DFT results

initially bare tetragonal SrTiO3(001), SrO-ended, after replacing 2.5 O per nm² by 2 Br each, 1.21 nm² cell / HSE06//r²SCAN+rVV10 (remark: a rebuilt layer, which a real surface needn't reach) / shift of the vacuum level from the unmodified surface (against the potential deep in the slab): 3.35 eV
β-Si3N4(10-10) with 4.5 NH2 and 4.5 NH per nm², after Br-for-NH2 exchange at 0.8 per nm², 1.32 nm² supercell / RPBE//r²SCAN+rVV10 / shift of the vacuum level from the unmodified surface (against the potential deep in the slab): 0.39 eV